DFT results

compound & space group & functional & density of states within about 0.4 eV of the Fermi energy [states/eV per atom] & spin polarisation near the Fermi level [%] & largest on-site spin moment [Bohr magnetons] & alloy formation enthalpy from the I4/mmm parent compounds Ir4Ni5 and Ir4Pd5 [meV atom⁻¹] \\
\hline
Ir4Ni4Pd & I4/mmm & HSEsol & 0.524 & -1.42 & 1.042 & -108.4 \\